formula, symmetry, theory, result
MgIr4Si6, I-42m, DFT (r2SCAN), electric field gradient V_zz at Mg 2.33 ×10²¹ V/m²; EFG asymmetry (Mg) 0.00; Mg quadrupolar coupling constant C_Q (absolute value) 11.2 MHz; highest Mg NQR frequency 3.36 MHz
orthorhombic Co₅Mn₆Rh, Immm, DFT (r2SCAN), saturation magnetization 2.00 T; spin polarization at E_F 79 %
tetragonal CdPd₂Yb₂, P4/mbm, DFT (r2SCAN), unscreened plasma frequency 3.38 eV; root-mean-square Fermi velocity 3.25 ×10⁵ m/s; λ × ρ_0 15.5 ×10⁻¹⁶ Ω m²; smallest principal plasma frequency 3.37 eV; maximum Drude plasma frequency 3.39 eV; electrical resistivity times electron mean free path (ρ·λ) for transport along the best axis 14.5 ×10⁻¹⁶ Ω m²
tetragonal Ga₂MgMn, P4/mmm, DFT (r2SCAN), ΔE_f -0.2 eV/atom
ScMgB, P-3m1, DFT (r2SCAN), ΔE_f -0.4 eV/atom
orthorhombic AlAu₃La₂, Pmm2, DFT (r2SCAN), CIELAB lightness L* 78; a* value 1; CIE b* 9; C* value in CIELAB color space 10
rhombohedral Cu₂PdPtSc₄, R3̄m, DFT (r2SCAN), average interband ε₂ between 800 and 2500 nm 24
tetragonal CoFePt₂, P4/mmm, DFT (r2SCAN), magnitude of the spin contribution to the iron magnetic moment in the presence of SOC 3.37 μB; magnitude of the spin contribution to the cobalt magnetic moment in the presence of SOC 2.12 μB; magnitude of the spin contribution to the platinum magnetic moment in the presence of SOC 0.38 μB; net spin moment μ_S from a spin-orbit calculation 5.96 μB per formula unit
orthorhombic B₄MnMoW₂, Pmm2, DFT (r2SCAN), shortest B–B distance 1.84 angstrom; d_NN(Mn–B) 2.23 angstrom; d_NN(W–B) 2.29 angstrom; d_NN(Mo–B) 2.31 angstrom
monoclinic HfSSb, C2/m, DFT (r2SCAN), Sb quadrupolar coupling constant C_Q (absolute value) 324 MHz; highest Sb NQR frequency 89.6 MHz; electric field gradient V_zz at S 1.94 ×10²¹ V/m²; EFG asymmetry (S) 0.36; S quadrupolar coupling constant C_Q (absolute value) 3.26 MHz; highest S NQR frequency 1.67 MHz
Mg6ZrSn, Amm2, DFT (r2SCAN), magnetization M 0.0 μB per atom
orthorhombic Au₂Sc₇Te₂, Imm2, DFT (r2SCAN), ⟨V_Bader⟩(Sc) 14.2 Å³; ⟨V_Bader⟩(Au) 39.3 Å³; ⟨V_Bader⟩(Te) 37.9 Å³
phenacite (Be₂O₄Si), -, DFT (r2SCAN), m_h (∥ ab) 3.4 m_e; effective mass of holes in the c direction 4.4 m_e
orthorhombic Co₅IrW₂, Amm2, DFT (r2SCAN), elastic constant C11 479 GPa; elastic constant C12 118 GPa; elastic constant C13 127 GPa; elastic constant C22 439 GPa; elastic constant C23 197 GPa; elastic constant C33 498 GPa
monoclinic Ag₂Ca₈Sr, C2/m, DFT (r2SCAN), electric field gradient V_zz at Sr 2.14 ×10²¹ V/m²; EFG asymmetry (Sr) 0.43; Sr quadrupolar coupling constant C_Q (absolute value) 15.8 MHz; highest Sr NQR frequency 2.59 MHz; electric field gradient V_zz at Ag 3.37 ×10²¹ V/m²; EFG asymmetry (Ag) 0.99
ZnSnVF6, P-31c, r2SCAN+U, width of the fully spin-polarized energy window below the VBM 2.27 eV; E_CBM(opposite spin) − E_CBM 0.11 eV